{"formula": "extra H atom at an interstitial site in a stack of monoclinic HfO2(010) between W(110) electrodes", "case": "2.0 angstrom from the electrode's outer atomic plane at interface no. 1, 9.4×10¹³ per square centimetre", "xc": "GGA-PBEsol", "remark": "one site in one model; only its sign was checked against measurements", "shift of the electron barrier (positive if the effective work function rises) [eV]": 0.01}
{"formula": "single Co atom adsorbed on Cu(100)", "xc": "transition-state theory on r2SCAN+rVV10", "remark": "this method missed its lab check on barriers", "rate per path of hopping in the easiest direction (25 °C) [s⁻¹]": 110, "rate per path of hopping in the easiest direction (100 °C) [s⁻¹]": 14000, "rate per path of hopping in the easiest direction (250 °C) [s⁻¹]": 3.6e+06, "rate per path of hopping in the easiest direction (400 °C) [s⁻¹]": 7.9e+07}